DFT results

optB88-vdW//rev-vdW-DF2 run on cyclo[CCCH(O)CHCH]* on Ru(101̄1) (remark: the same calculation in rev-vdW-DF2 missed its lab check) finished: formation energy (gas-phase references: H₂O, CH₄, H₂) = 5.45 eV